First-principles data

Within r²SCAN, a random substitutional alloy of MoC1−xPx (x = 0.5) (space group #187) is found to have an average volume per atom of 12.4 Å^3/atom.